{"formula": "K2CrWN4", "sg": "P1", "xc": "r2SCAN", "volume [Å³/atom]": 17}